First-principles data

compound	space group	case	method	remark	work function Φ [eV]
Y4CuIn	P21/m, monoclinic	(010) face, t_film = 13.9 Å	LDA	-	2.19
AgAuPdSn	F-43m, cubic	(110) face, t_film = 13.8 Å	r2SCAN	-	4.53
Cu2VS4	-	P substituting for S in a sheet, 1 in 16	HSE06	doubtful	6.34
Mo3N2	R-3c, rhombohedral	(10-11) face, t_film = 6.2 Å	HSE03	-	4.07
HfAuCuIn	F-43m	(110) surface, 6.9 Å film	PBEsol	-	4.59
ZrMoGe	Pnma, orthorhombic	(010) face, t_film = 3.5 Å	r2SCAN+SOC	-	3.82
LaAu2In	P63/mmc, hexagonal	(10-10) face, t_film = 12.5 Å	HSE06	-	3.44
Fe6CoPd5	Immm, orthorhombic	(001) face, t_film = 5.6 Å	PBEsol	-	4.72
W4Cr5	I4/mmm, tetragonal	(100) face, t_film = 8.9 Å	r2SCAN+rVV10	-	4.17
MoMnIrSi	F-43m, cubic	(110) face, t_film = 8.4 Å	vdW-DF	doubtful	4.43
BaLa2Se3	P-3m1, trigonal	(10-10) face, t_film = 3.8 Å	HSE06	-	2.98
CaLaNi4Ge2	P-6m2, hexagonal	(11-20) face, t_film = 8.1 Å	r2SCAN	-	3.67
Co3PdNi2	P4/mmm, tetragonal	(110) face, t_film = 5.3 Å	r2SCAN	-	4.68
Hf3Ti3Ge2Si	P-62m, hexagonal	(10-10) face, t_film = 12.1 Å	r2SCAN	-	3.77
MgSc3Ru2	P4/mmm	(110) surface, 9.1 Å film	vdW-DF2	-	3.36
LaZrNi2Ge2	P-3m1, trigonal	(11-20) face, t_film = 6.3 Å	HISS	-	4.00
SrMgZn	P4/nmm, tetragonal	(001) face, t_film = 8.0 Å	HSE06	-	2.31
CaZn2Al2	I4/mmm, tetragonal	(100) face, t_film = 6.1 Å	PBEsol	-	3.90
Ag8Ge	-	film, in (100) orientation,, roughly 9 Å in thickness, outermost Ag sites occupied by Au	HSE06	-	4.85
VW	P4/nmm, tetragonal	(110) face, t_film = 8.7 Å	r2SCAN+SOC	-	4.91
Au3Ag8	-	film, in (100) orientation,, roughly 9 Å in thickness, a {510} face of the cubic parent, outermost silver substituted with palladium	r2SCAN	-	4.51
Sc5ZrSb6	C2/m	(010) surface, 12.3 Å film	PBEsol	-	4.06
Sc2Zr2N3	-	film, in (001) orientation,, slab thickness of about 11 Å, indexed in the ordered cell, Zr atoms nearest the surface replaced with Ti	PBEsol	-	3.41
Al2BP2As	I-4m2, tetragonal	(100) face, t_film = 9.1 Å	PBEsol+D3	-	4.92
Pd2ZnIn	Fm-3m, cubic	(110) face, t_film = 8.9 Å	r2SCAN	-	4.69
HfMoN	P4/nmm	(100) surface, 9.5 Å film	LDA	-	3.82
Ti5Ir6Zn	Immm, orthorhombic	(001) face, t_film = 6.2 Å	HSE06	-	4.78
Zr2Ni2Au	P4/mbm, tetragonal	(101) face, t_film = 10.4 Å	PBEsol	-	3.60
LaPtGa3	I4mm	(100) surface, 10.8 Å film	r2SCAN+SOC	-	4.05
CaZn2Si2	I4/mmm	(100) surface, 4.2 Å film	r2SCAN+D3(BJ)-ATM	-	3.57
Ti5NbAl6	Immm, orthorhombic	(001) face, t_film = 17.8 Å	HSEsol	-	4.09
Ba6Sr8Ca	R-3	(0001) surface, 8.5 Å film	HSE06	-	2.55